Calculated properties

[PBEsol+DMFT] MnPd₂O₆ in #162: largest paramagnetic-state d-shell local moment at long times = 2.940 μB, largest equal-time local magnetic moment of any d shell = 3.137 μB
[HSE06] WMnNiAl in F-43m: elastic stiffness constant C44 = 140.3 GPa, Hill-averaged Poisson ratio = 0.393
[PET-OMat-S (machine-learned potential)] Heusler TiCo₂Ge: V/N = 12 Å³ per atom
[PET-OMat-S (machine-learned potential)] In4GaAs2Sb3 in R3m: enthalpy of formation = -0.1 eV/atom
[PBEsol] Ta₂ZrN₃ in #194: bulk modulus K = 310 GPa
[SG4] TiGeO₄ in #119, (110) biaxial strain, ε = -2.4%: total energy per atom referenced to zero strain = 10.69 meV per atom, average in-plane stress (tensile positive) = -6.295 GPa
[HSE06] WNi₂Pd₂ in #8: computed Eg = 0.0 eV
[PBEsol] In3AlN4 in Amm2: V/N = 14 Å³ per atom
[PBEsol] Sr₂Au₄ZnGaIn₂ in #21: electronic DOS in a window of about ±0.2 eV centered on the Fermi energy = 0.465 states/eV per atom, G_VRH = 13.21 GPa, VRH Young's modulus = 37.36 GPa, Hill-averaged Poisson ratio = 0.414, longitudinal sound velocity vl (polycrystalline) = 3.039 km s⁻¹, vt (polycrystal) = 1.165 km s⁻¹
[PBEsol] InAl5P6 in R3: vt (polycrystal) = 3.828 km s⁻¹, Debye characteristic temperature from elastic data = 459.2 K
[PBEsol] ScMo₂B₄ in #71: V/N = 10 Å³ per atom
[PBEsol] BaPtAl2 in R3m: Debye characteristic temperature from elastic data = 240.0 K
[PBE0] Cd2AlNO2 in Cmc21: computed minimum direct band gap = 2.677 eV
[TASK] Na₂CdSnO₄ in #82: computed Eg = 3.3 eV
[r2SCAN] TaNbW₂ in #10: lattice parameter along the a axis = 2.804 angstrom, b = 4.549 angstrom, unit cell dimension c = 5.335 angstrom, density = 15.89 g/cc, mean nearest-neighbour distance = 2.784 angstrom, conventional unit-cell parameter β = 99.88 degrees
[HSE06] In2Te in Cmcm (remark: without LO-TO splitting): highest Γ-point phonon frequency = 108 cm⁻¹
[WC] Y₂N in #164: V/N = 20 Å³ per atom
[WC] RbNaS in #216: computed minimum direct band gap = 2.268 eV
[HSE06] Ga₂Al₂P₃Sb in #5, under 1.5 GPa pressure (remark: without LO-TO splitting): highest Γ-point phonon frequency = 449 cm⁻¹
[r2SCAN] FeCo3Pt2 in P2/m: enthalpy of formation = -0.1 eV/atom
[PET-OMAD-S (machine-learned potential)] B4P2AsSb in Pmm2: enthalpy of formation = -0.1 eV/atom
[PBEsol] MgSn₂As₂ in #12: lattice parameter along the a axis = 6.981 angstrom, b = 4.041 angstrom, unit cell dimension c = 8.698 angstrom, density = 5.787 g/cc, mean nearest-neighbour distance = 2.766 angstrom, mean interatomic distance between tin and its 3 nearest neighbouring atoms = 2.757 angstrom
[RPA@r2SCAN] MgSc₂Se₄ in #166: enthalpy of formation = -1.5 eV/atom
[MS-B86bl] MoPt₂Cu in #123: enthalpy of formation = -0.3 eV/atom
[MACE-MPA-0 (machine-learned potential)] Na6B2AsP3 in R3: lowest zone-center optical phonon frequency (negative if imaginary) = 73.53 cm⁻¹
[r2SCAN] In₄Sb₃P in #8, +2% uniaxial strain parallel to [001] (remark: doubtful: differences from other cells or methods may come from unequal k-meshes, smearings or other settings; without LO-TO splitting): highest Γ-point phonon frequency = 279 cm⁻¹
[PBEsol] ZnTeO₄ in #13, under 8 GPa pressure: V/N = 11 Å³ per atom
[rSCAN] LaAu2Al in R-3m: electronic DOS in a window of about ±0.2 eV centered on the Fermi energy = 0.718 states/eV per atom, average band velocity magnitude at EF = 4.928 10⁵ m/s
[r2SCAN] Al3P2As in Imm2, +1.6% biaxial strain in the (001) plane: lattice parameter along the a axis = 3.981 angstrom, b = 11.94 angstrom, unit cell dimension c = 5.449 angstrom, density = 2.794 g/cc, mean nearest-neighbour distance = 2.394 angstrom, minimum first-shell distance around Al = 2.382 angstrom
[vdW-DF2] HfRuIrAl in #216, -1% uniaxial strain parallel to [111]: total energy per atom referenced to zero strain = 1.314 meV per atom, uniaxial stress (+ tensile, − compressive) = -2.476 GPa
[PBEsol] Au₂NiSn in #123: directionally averaged resistivity–mean free path product = 9.260 10⁻¹⁶ Ω m², in-plane ρλ product = 9.428 10⁻¹⁶ Ω m², ρ × λ parallel to the c axis = 8.939 10⁻¹⁶ Ω m², Hill-averaged Poisson ratio = 0.421, longitudinal sound velocity vl (polycrystalline) = 3.553 km s⁻¹, vt (polycrystal) = 1.311 km s⁻¹
[PBEsol] Ta₂HfNbC₂ in #2: mean interatomic distance between hafnium and its 3 nearest neighbouring atoms = 2.258 angstrom